* rhombohedral Ga2O3(01-12)/rhombohedral ZnPtF6(01-12): r2SCAN+rVV10 ideal work of separation (W_sep) 1.01 J m-2, closest atomic contact across the interface 1.88 Å, interfacial dipole -2.29 eV
* C2/c BiVO4(010) on Cmcm Gd3NbO7(010): r2SCAN+rVV10 ideal work of separation (W_sep) 1.20 J m-2, closest atomic contact across the interface 2.04 Å, interfacial dipole 0.231 eV